Computed values

[r2SCAN] alpha-GaN, Li–P complex (Li_Ga–P_N), charge -2, C3v symmetry, local vibrational mode: the 6th highest of 7, 2-fold degenerate, in a phonon gap: fraction of the mode's kinetic energy on a nearby Ga atom (3rd largest contribution among 5 such atoms) = 0.04, fraction of the mode's kinetic energy on a nearby Ga atom (4th largest contribution among 5 such atoms) = 0.04, fraction of the mode's kinetic energy on a nearby Ga atom (5th largest contribution among 5 such atoms) = 0.04
[r2SCAN] diamond-cubic Ge (space group Fd-3m), Si–F complex (Si_Ge–F_i), at the measured lattice, charge +1, C1 symmetry, local vibrational mode: the highest of 4, shared by the defect's Si and F: proportion of the vibrational mode's kinetic energy localised on the fluorine of the defect = 0.65, proportion of the vibrational mode's kinetic energy localised on the silicon of the defect = 0.35, tilt of the defect F atom's oscillation direction away from ⟨111⟩ = 7 deg
[r2SCAN] 4H-SiC, C–Si complex (C_Si–Si_C), 4H polytype, charge +1, Cs symmetry, local vibrational mode: the 4th highest of 5, mostly of atoms other than the defect's C and Si, in a phonon gap: squared amplitude of the mode's normalized mass-weighted eigenvector on one C atom 1.67 Å from the defect's C = 0.29, normalised kinetic energy distribution (KED) weight of the C atom contributing more to the mode out of 2 nearby = 0.09, proportion of the vibrational mode's kinetic energy localised on the carbon of the defect = 0.09, squared amplitude of the mode's normalized mass-weighted eigenvector on one C atom 1.66 Å from the defect's C = 0.07, fractional contribution of a nearby carbon atom to the kinetic energy of the mode (lesser of 2 such contributions) = 0.06, squared amplitude of the mode's normalized mass-weighted eigenvector on one C atom 1.65 Å from the defect's C = 0.03
[r2SCAN] cubic InP (space group F-43m), Mg–P complex (Mg_In–P_In), charge -1, C1 symmetry, local vibrational mode: the 4th highest of 14 found about its light atoms (remark: further local modes may be missing; may lie within the host's longitudinal optical band): proportion of the vibrational mode's kinetic energy localised on the magnesium of the defect = 0.30, fraction of the mode's kinetic energy on a P atom 2.51 Å from the defect's Mg atom (larger fraction of 2 such atoms) = 0.18, kinetic energy fraction of the mode localized on the smaller contributor of the 2 P neighbors at 2.51 Å from the defect Mg = 0.13, kinetic energy fraction of the mode localized on a P neighbor at 2.56 Å from the defect Mg = 0.12, fractional contribution to the mode kinetic energy from a P atom in the neighbourhood of the defect = 0.03, tilt of the defect Mg atom's oscillation direction away from ⟨100⟩ = 14 deg
[r2SCAN] cubic BAs, C–C complex (C_As–C_As), charge 0, Cs symmetry, local vibrational mode: the 8th highest of 12 found about its light atoms, in a phonon gap (remark: the structure may be metastable in r2SCAN; further local modes may be missing): kinetic energy fraction of the mode localized on a B neighbor at 1.81 Å from the defect C = 0.02, angle of the eigenvector on the defect's C relative to ⟨100⟩, for the C with the shorter nearest C–B separation = 2 deg
[r2SCAN] θ-Al2O3 (space group C2/m), Si–H complex (Si_Al–H_i), charge 0, C1 symmetry, local vibrational mode: the 2nd highest of 3: proportion of the vibrational mode's kinetic energy localised on the hydrogen of the defect = 0.97
[r2SCAN] cubic AlAs, C–O complex (C_As–O_As), charge 0, Cs symmetry, local vibrational mode: the 7th highest of 12 found about its light atoms, in a phonon gap (remark: further local modes may be missing): mode kinetic energy fraction on Al at 2.04 Å from the defect C atom (lower value of 2 such neighbors) = 0.02, tilt of the defect O atom's oscillation direction away from ⟨111⟩ = 1 deg
[r2SCAN] cubic Y2O3 (space group Ia-3), Si–O complex (Si_Y–O_i), charge -1, C1 symmetry, local vibrational mode: the 4th highest of 5 found about its light atoms: normalized kinetic energy distribution (KED) weight in the mode for a neighboring O atom 1.66 Å away from the defect's Si = 0.39, fractional contribution to the mode's kinetic energy from the larger contributor of 2 oxygen atoms 1.65 Å from the defect's silicon = 0.29, mode kinetic energy fraction on O at 1.65 Å from the defect Si atom (lower value of 2 such neighbors) = 0.17, proportion of the vibrational mode's kinetic energy localised on the silicon of the defect = 0.12
[r2SCAN] tetragonal GeO2, vacancy–H complex (V_O–H_i), charge +1, C2v symmetry, local vibrational mode: the highest of 3 (remark: the H fills the vacancy): proportion of the vibrational mode's kinetic energy localised on the hydrogen of the defect = 0.94, inclination to the c axis of the motion of the hydrogen atom in the defect = 88 deg
[r2SCAN] ZB GaAs, As–B complex (As_Ga–B_Ga), charge +2, Cs symmetry, local vibrational mode: the highest of 3: proportion of the vibrational mode's kinetic energy localised on the boron of the defect = 0.94, fractional contribution to the mode's kinetic energy from the larger contributor of 2 arsenic atoms 2.16 Å from the defect's boron = 0.03, mode kinetic energy fraction on As at 2.16 Å from the defect B atom (lower value of 2 such neighbors) = 0.03, tilt of the defect B atom's oscillation direction away from ⟨110⟩ = 0 deg
[r2SCAN] polar orthorhombic HfO2 (space group Pca2_1), Y–H complex (Y_Hf–H_i), charge 0, C1 symmetry, local vibrational mode: the 2nd highest of 2, a bend or wag of H across its bond to O: proportion of the vibrational mode's kinetic energy localised on the hydrogen of the defect = 0.92, normalized kinetic energy distribution (KED) weight in the mode for a neighboring O atom 0.97 Å away from the defect's H = 0.04
[r2SCAN] hexagonal La2O3 (space group P-3m1), Ge–O complex (Ge_La–O_i), charge -1, C1 but nearly Cs symmetry, local vibrational mode: the highest of 5, mainly a stretch of Ge-O (remark: the structure may be metastable in r2SCAN; the structure changed as it relaxed): proportion of the vibrational mode's kinetic energy localised on the oxygen of the defect = 0.82, kinetic energy fraction of the mode localized on a Ge neighbor at 1.74 Å from the defect O = 0.09, fractional contribution to the kinetic energy of the mode from one oxygen atom located 2.48 Å from the defect oxygen = 0.03, fractional contribution to the kinetic energy of the mode from one oxygen atom located 2.81 Å from the defect oxygen = 0.02, inclination to the c axis of the motion of the oxygen atom in the defect = 2 deg
[r2SCAN] zinc-blende GaP (space group F-43m), N on P's site next to Si on Ga's site, charge -1, Cs symmetry, local vibrational mode: the 3rd highest of 8, in a phonon gap: kinetic energy fraction of the mode localized on a P neighbor at 2.43 Å from the defect Si = 0.03
[r2SCAN] ordered Hf0.5Zr0.5O2 (space group Pc), C–Mg complex (C_O–Mg_Hf), polar orthorhombic phase, Hf and Zr in alternate (001) planes, charge -1, at a 3-fold site of O, C1 symmetry, local vibrational mode: the only one, mainly a stretch of O-C: proportion of the vibrational mode's kinetic energy localised on the carbon of the defect = 0.63, normalized kinetic energy distribution (KED) weight in the mode for a neighboring O atom 1.41 Å away from the defect's C = 0.35
[r2SCAN] rutile SnO2, N–Sb complex (N_O–Sb_Sn), charge 0, Cs symmetry, local vibrational mode: the only one: proportion of the vibrational mode's kinetic energy localised on the nitrogen of the defect = 0.85, fractional contribution to the mode kinetic energy from an O atom in the neighbourhood of the defect = 0.07, inclination to the c axis of the motion of the nitrogen atom in the defect = 79 deg
[r2SCAN] B4 ZnO, N–vacancy complex (N_O–V_Zn), charge -2, Cs symmetry, local vibrational mode: the 2nd highest of 3, mainly a stretch of Zn-N: proportion of the vibrational mode's kinetic energy localised on the nitrogen of the defect = 0.85, kinetic energy fraction of the mode localized on a Zn neighbor at 1.91 Å from the defect N = 0.06, inclination to the c axis of the motion of the nitrogen atom in the defect = 21 deg
[r2SCAN] molybdenite (MoS2) (space group P6_3/mmc), O–H complex (O_S–H_i), 2H polytype, at the measured lattice, charge 0, Cs symmetry, local vibrational mode: the 2nd highest of 4, a bend or wag of H across its bond to O: proportion of the vibrational mode's kinetic energy localised on the hydrogen of the defect = 0.87, proportion of the vibrational mode's kinetic energy localised on the oxygen of the defect = 0.13, inclination to the c axis of the motion of the hydrogen atom in the defect = 90 deg
[r2SCAN] ZnTe (space group F-43m), vacancy of Zn next to interstitial H, charge -1, C3v symmetry, local vibrational mode: the 2nd highest of 2, a bend or wag of H across its bond to Te, 2-fold degenerate: proportion of the vibrational mode's kinetic energy localised on the hydrogen of the defect = 0.96
[r2SCAN] CaF2 (space group Fm-3m), O on F's site next to Y on Ca's site, charge 0, C3v symmetry, local vibrational mode: the 2nd highest of 2, 2-fold degenerate (remark: may lie within the host's longitudinal optical band): proportion of the vibrational mode's kinetic energy localised on the oxygen of the defect = 0.50, KE(F)/KE(mode) for F at 2.75 Å from defect O (maximum over 3 such atoms) = 0.02, kinetic energy distribution (KED) fraction for the 2nd most contributing of 3 F atoms located 2.75 Å from the defect O = 0.02, normalized kinetic energy distribution (KED) weight in the mode for a neighboring F atom 2.84 Å away from the defect's O = 0.02, fractional contribution to the mode's kinetic energy from the larger contributor of 2 fluorine atoms 2.85 Å from the defect's oxygen = 0.02, kinetic energy fraction of the mode localized on a Ca neighbor at 2.29 Å from the defect O = 0.02
[r2SCAN] wurtzite AlN (space group P6_3mc), B–vacancy complex (B_Al–V_N), charge +1, Cs symmetry, local vibrational mode: the 2nd highest of 2 (remark: may lie within the host's longitudinal optical band): proportion of the vibrational mode's kinetic energy localised on the boron of the defect = 0.58, normalized kinetic energy distribution (KED) weight in the mode for a neighboring N atom 1.54 Å away from the defect's B = 0.11, fractional contribution to the mode's kinetic energy from the larger contributor of 2 nitrogen atoms 1.53 Å from the defect's boron = 0.11, mode kinetic energy fraction on N at 1.53 Å from the defect B atom (lower value of 2 such neighbors) = 0.03, inclination to the c axis of the motion of the boron atom in the defect = 36 deg
[r2SCAN] alpha-SnO (space group P4/nmm), N on O's site next to interstitial H, charge 0, C1 but nearly Cs symmetry, local vibrational mode: the 3rd highest of 4, a bend or wag of H across its bond to N: proportion of the vibrational mode's kinetic energy localised on the hydrogen of the defect = 0.51, proportion of the vibrational mode's kinetic energy localised on the nitrogen of the defect = 0.43, inclination to the c axis of the motion of the hydrogen atom in the defect = 89 deg
[r2SCAN] CuAu-type In0.5Ga0.5As, Si–Zn complex (Si_Ga–Zn_Ga), In and Ga in alternate (001) planes (the real alloy is mostly random), charge 0, Cs symmetry, local vibrational mode: the 3rd highest of 3: proportion of the vibrational mode's kinetic energy localised on the silicon of the defect = 0.82, normalized kinetic energy distribution (KED) weight in the mode for a neighboring As atom 2.42 Å away from the defect's Si = 0.09, normalized kinetic energy distribution (KED) weight in the mode for a neighboring As atom 2.41 Å away from the defect's Si = 0.05, inclination to the c axis of the motion of the silicon atom in the defect = 37 deg
[r2SCAN] C-type Sc2O3, vacancy–H complex (V_O–H_i), charge -1, C1 symmetry, local vibrational mode: the 3rd highest of 3: proportion of the vibrational mode's kinetic energy localised on the hydrogen of the defect = 0.71, normalized kinetic energy distribution (KED) weight in the mode for a neighboring O atom 2.34 Å away from the defect's H = 0.04, tilt of the defect H atom's oscillation direction away from ⟨111⟩ = 13 deg
[r2SCAN] zincblende ZnSe (space group F-43m), Al–N complex (Al_Zn–N_Se), charge 0, C3v symmetry, local vibrational mode: the 3rd highest of 4: proportion of the vibrational mode's kinetic energy localised on the aluminum of the defect = 0.57, proportion of the vibrational mode's kinetic energy localised on the nitrogen of the defect = 0.17, kinetic energy fraction of the mode localised on the largest contributor of the 3 Zn neighbours at 2.03 Å from the defect N = 0.06, fraction of the mode's kinetic energy on a Zn atom 2.03 Å from the defect's N atom (2nd largest fraction among 3 such atoms) = 0.06, kinetic energy fraction of the mode localised on the 3rd largest contributor of the 3 Zn neighbours at 2.03 Å from the defect N = 0.06, kinetic energy fraction of the mode localised on the largest contributor of the 3 Se neighbours at 2.49 Å from the defect Al = 0.03
[r2SCAN] bixbyite In2O3, Si–Si complex (Si_In–Si_In), charge +2, C1 symmetry, local vibrational mode: the highest of 8 found about its light atoms, mainly a stretch of O-Si (remark: further local modes may be missing): normalized kinetic energy distribution (KED) weight in the mode for a neighboring O atom 1.66 Å away from the defect's Si = 0.61, proportion of the vibrational mode's kinetic energy carried by the defect Si with the smaller separation from its closest O = 0.22, proportion of the vibrational mode's kinetic energy carried by the defect Si with the larger separation from its closest O = 0.04, normalized kinetic energy distribution (KED) weight in the mode for a neighboring O atom 1.67 Å away from the defect's Si = 0.04, normalized kinetic energy distribution (KED) weight in the mode for a neighboring O atom 1.69 Å away from the defect's Si = 0.04, angle of the eigenvector on the defect's Si relative to ⟨111⟩, for the Si with the shorter nearest Si–O separation = 23 deg
[r2SCAN] periclase (MgO), substitutional B impurity at the Mg site, charge 0, C3v symmetry, local vibrational mode: the 2nd highest of 2, 2-fold degenerate: proportion of the vibrational mode's kinetic energy localised on the boron of the defect = 0.55, KE(O)/KE(mode) for O at 1.55 Å from defect B (maximum over 3 such atoms) = 0.07, kinetic energy distribution (KED) fraction for the 2nd most contributing of 3 O atoms located 1.55 Å from the defect B = 0.06, mode kinetic energy fraction on O at 1.55 Å from the defect B atom (3rd highest value among 3 such neighbors) = 0.06
[r2SCAN] beta-Ga2O3, C–Si complex (C_O–Si_Ga), charge 0, at a 3-fold site of O and a 4-fold site of Ga, C1 symmetry, local vibrational mode: the highest of 4, shared by the defect's C and Si: proportion of the vibrational mode's kinetic energy localised on the carbon of the defect = 0.76, proportion of the vibrational mode's kinetic energy localised on the silicon of the defect = 0.22